YH2Cl (P6/mmm), (11-20) surface, 7.6 Å film | r2SCAN | distance between the film's outermost nuclei 6.424 Å | shortest distance between two atoms 2.064 Å
trigonal CNTi$_{2}$ (P3m1), Hf replacing Ti (site 6 of 6), 1 in 24 | HSE06 | substitution energy 0.3 eV